Calculated properties

hexagonal gallium(III) nitride, (V_{N} + S_{N}) complex, C1-symmetric defect with net charge +1
functional: HSE06 at r2SCAN's lattice
average distance between the defect S atom and 4 neighboring Ga atoms: 2.283 Å